{"compound": "La2Ir2Pt2P3", "space_group": "I-4m2, No. 119", "system": "neutral point defect V_P (4-fold site), 36-atom simulation cell, with respect to the elemental phases", "method": "PBEsol", "remark": "doubtful: it relaxed to a cell whose proportions differ from the given one's by over 8%", "E_f [eV]": 3.79}
{"compound": "Zr3N4", "space_group": "R-3m", "system": "neutral N vacancy (4-fold site), 28-atom cell, N-rich", "method": "BEEF-vdW", "remark": "doubtful: it includes the strain energy of another functional's geometry", "E_f [eV]": 2.03}
{"compound": "Ti5Pd3", "space_group": "P4/mmm, No. 123", "system": "neutral point defect V_Pd (site 2 of 2), titanium-rich, 32 atoms/cell", "method": "HSE06", "remark": "doubtful: it includes the strain energy of another functional's geometry", "E_f [eV]": 1.41}
{"compound": "Ti3HfCN3", "space_group": "Pm-3m, No. 221", "system": "neutral point defect N_i, 32-atom simulation cell, with respect to the elemental phases", "method": "r2SCAN+SOC", "E_f [eV]": 2.89}